Simulation summary

According to r2SCAN, InPtCoMg in P4/mmm (1 + 1 superlattice) has an atomic volume of 15.3 Å³ per atom.
According to PBEsol, GaIrSi in P2/c (2 + 2 superlattice) has a density of states N(E) averaged over approximately EF ± 0.4 eV of 0.278 states/eV per atom.
At the rMS-RPBEl level, Ba2Sr2Hg3Ga in Pm (2 + 2 superlattice) (remark: doubtful: it includes the strain energy of another functional's geometry) shows an enthalpy of formation of -0.48 eV atom⁻¹.
At the r2SCAN level, PtIrSi2 in Pmc21 (1 + 1 superlattice) shows an Ir–neighbour distance averaged over the 10 closest atoms of 2.636 Å.
According to r2SCAN, WMoN2 in P-6m2 (3 + 3 superlattice) has a calculated energy band gap of 0.00 eV.
According to r2SCAN, zeta-phase Ta4C3 has a density of states N(E) averaged over approximately EF ± 0.4 eV of 0.242 states/eV per atom.
At the PBEsol level, FeAlAg2Cl6I2 in P1 (1 + 1 superlattice) shows a mh* (harmonic average over directions) of 1.455 m_e and a largest single-site spin moment (m_max) of 3.569 μ_B.
At the WC level, BiZnSrNa in F-43m shows an atomic volume of 28.7 Å³ per atom.
At the PBEsol level, BaSrFe2Co2P4 in C222 (1 + 1 superlattice) shows a density of states N(E) averaged over approximately EF ± 0.4 eV of 0.500 states/eV per atom, a VRH shear modulus G of 66.32 GPa, an E_VRH of 163.7 GPa, a VRH Poisson's ratio of 0.234, a polycrystalline longitudinal elastic wave velocity vl of 5.734 km s⁻¹ and a transverse acoustic velocity vT in polycrystalline form of 3.378 km s⁻¹.
At the HSE06 level, CdMgBeSSe2 in Pmn21 (2 + 2 superlattice) shows an electron band mass of 0.21 m_e.
According to PBEsol, HfMn2Co2Zn in Imm2 (1 + 1 superlattice) (remark: not the ground state) has an enthalpy of formation of -0.18 eV atom⁻¹.
According to MACE-MPA-0 (machine-learned potential), Sc4Ag2MgCu in Amm2 (1 + 1 superlattice) has a VRH shear modulus G of 29.08 GPa, an E_VRH of 75.70 GPa, a highest Gamma-point phonon wavenumber of the calculated cell of 265.0 1/cm, a VRH Poisson's ratio of 0.302, a polycrystalline longitudinal elastic wave velocity vl of 4.533 km s⁻¹ and a transverse acoustic velocity vT in polycrystalline form of 2.415 km s⁻¹.